Calculated properties

According to HSE06 on r²SCAN geometries, an O atom (bonded to 2 Ga and 2 Zn at 1.94 to 2.08 Å) in amorphous InGaZnO4 (cooled at 270 K/ps) (defect-free, quenched sample 7) (remark: such values missed their lab check; a learned potential made the glass) has a ¹⁷O quadrupole coupling C_Q (eQV_zz/h) of 2.85 MHz.